First-principles data

Formula	Space group	Theory	Mean Bader charge (Ba) [e]	Mean Bader charge (Sr) [e]	Mean Bader charge (Pd) [e]
BaSr2Pd	Pnna, orthorhombic	r2SCAN meta-GGA	0.84	0.64	-2.12